Calculated properties

According to r²SCAN, PtPdCa2H6 (Fm-3m) has a closest Pt–H contact distance of 1.82 Å, a closest Pd–H contact distance of 1.89 Å and a closest Ca–H contact distance of 2.62 Å.
At the r²SCAN level, LaCa2SrS4 (P2/m) shows a closest Ca–S contact distance of 2.86 Å, a closest La–S contact distance of 2.94 Å and a closest Sr–S contact distance of 2.97 Å.
At the r²SCAN+rVV10 level, NbBr3F6 (P-1) shows a closest Nb–F contact distance of 1.87 Å and a nearest-neighbour Br–Br distance of 2.31 Å.
At the r²SCAN level, Gd2CaK7B15O30 (R32) shows a closest B–O contact distance of 1.33 Å, a closest Gd–O contact distance of 2.26 Å, a closest Ca–O contact distance of 2.35 Å and a closest K–O contact distance of 2.72 Å.
At the r²SCAN level, Nb2Rh2SnGe (Pm) shows a closest Nb–Rh contact distance of 2.53 Å, a closest Rh–Ge contact distance of 2.57 Å and a closest Rh–Sn contact distance of 2.63 Å.
At the r²SCAN level, OsPtBaO6 (P312) shows a closest Os–O contact distance of 1.93 Å, a closest Pt–O contact distance of 2.00 Å and a closest Ba–O contact distance of 2.68 Å.
According to r²SCAN, Pd8MgTe2 (P-1) has a closest Pd–Te contact distance of 2.59 Å and a closest Mg–Pd contact distance of 2.64 Å.
At the r²SCAN+U+rVV10 level, NiAgBr4 (P2/m) shows a closest Ni–Br contact distance of 2.56 Å and a closest Ag–Br contact distance of 2.71 Å.
According to r²SCAN, ZnAu4Y (C2/m) has a closest Au–Zn contact distance of 2.56 Å, a nearest-neighbour Au–Au distance of 2.72 Å and a closest Y–Au contact distance of 2.97 Å.
At the r²SCAN+U level, Ni2NaH3S2O10 (C2/m) shows a closest H–O contact distance of 0.97 Å, a closest S–O contact distance of 1.45 Å, a closest Ni–O contact distance of 1.98 Å and a closest Na–O contact distance of 2.40 Å.
According to r²SCAN, ScPd5As (P4/mmm) has a closest Pd–As contact distance of 2.51 Å, a nearest-neighbour Pd–Pd distance of 2.82 Å and a closest Sc–Pd contact distance of 2.82 Å.
At the r²SCAN+rVV10 level, AuRbTe (P6_3/mmc) shows a closest Au–Te contact distance of 2.72 Å and a closest Rb–Au contact distance of 3.73 Å.
At the r²SCAN level, Ca8Pt2Bi (C2/m) shows a closest Ca–Pt contact distance of 2.97 Å and a closest Ca–Bi contact distance of 3.33 Å.
According to r²SCAN, Mn2Os(CN)6 (P-31m) has a closest C–N contact distance of 1.18 Å, a closest Os–C contact distance of 2.00 Å and a closest Mn–N contact distance of 2.24 Å.
According to r²SCAN, titanite-type NaTiO5P has a closest P–O contact distance of 1.54 Å, a closest Ti–O contact distance of 1.74 Å and a closest Na–O contact distance of 2.22 Å.
At the r²SCAN level, Y3Cu4Al2 (C2/m) shows a closest Cu–Al contact distance of 2.49 Å and a closest Y–Cu contact distance of 2.81 Å.
According to r²SCAN, Ba2Au3Al4Si (P-4m2) has a closest Au–Al contact distance of 2.65 Å, a closest Al–Si contact distance of 2.66 Å and a closest Ba–Al contact distance of 3.48 Å.
At the r²SCAN+rVV10 level, C18H16N2S3 (C2/c) shows a closest C–H contact distance of 1.08 Å, a closest C–N contact distance of 1.30 Å, a nearest-neighbour C–C distance of 1.39 Å and a closest C–S contact distance of 1.73 Å.
According to r²SCAN, MnV3Ta2 (P6_3/mmc) has a closest V–Mn contact distance of 2.45 Å and a closest Ta–V contact distance of 2.83 Å.
At the r²SCAN+rVV10 level, Zn3LaSb3 (P6_3/mmc) shows a closest Zn–Sb contact distance of 2.58 Å and a closest La–Sb contact distance of 3.24 Å.
According to r²SCAN, NiPdGa (P4/nmm) has a closest Ni–Ga contact distance of 2.40 Å and a closest Pd–Ga contact distance of 2.51 Å.
At the r²SCAN+rVV10 level, InSBr (P2_1/c) shows a closest In–S contact distance of 2.50 Å and a closest In–Br contact distance of 2.79 Å.
At the r²SCAN level, Bi2Pd8Se (Immm) shows a closest Pd–Se contact distance of 2.44 Å, a closest Pd–Bi contact distance of 2.80 Å and a nearest-neighbour Pd–Pd distance of 2.82 Å.
At the r²SCAN+rVV10 level, allochalcoselite (PbCu6O8Se2Cl5) shows a closest Se–O contact distance of 1.69 Å, a closest Cu–O contact distance of 1.89 Å, a closest Cu–Cl contact distance of 2.09 Å and a closest Pb–O contact distance of 2.41 Å.
At the r²SCAN+rVV10 level, C12H6Br4O4S (C2/c) shows a closest H–O contact distance of 0.98 Å, a closest C–H contact distance of 1.08 Å, a closest C–O contact distance of 1.33 Å, a nearest-neighbour C–C distance of 1.38 Å, a closest O–S contact distance of 1.45 Å and a closest C–Br contact distance of 1.88 Å.
According to r²SCAN, AlAs (P42/mnm) has a closest Al–As contact distance of 2.44 Å.
According to r²SCAN, PtZr5 (P4/mmm) has a closest Zr–Pt contact distance of 2.88 Å and a nearest-neighbour Zr–Zr distance of 3.13 Å.
According to r²SCAN+rVV10, AgTaBr6 (C2/m) has a closest Ta–Br contact distance of 2.50 Å and a closest Ag–Br contact distance of 2.80 Å.
According to r²SCAN, Er5Ga3 (P63/mcm) has a closest Er–Ga contact distance of 2.93 Å.
According to r²SCAN+rVV10, In2Po3 (Imm2) has a closest In–Po contact distance of 2.84 Å.
At the r²SCAN level, Ga2Mn6ScGe4 (P-6m2) shows a closest Mn–Ge contact distance of 2.54 Å, a closest Mn–Ga contact distance of 2.55 Å, a nearest-neighbour Ge–Ge distance of 2.63 Å and a closest Sc–Ge contact distance of 2.80 Å.
At the r²SCAN level, Al2PtIr (P4/mmm) shows a closest Ir–Al contact distance of 2.62 Å and a closest Pt–Al contact distance of 2.64 Å.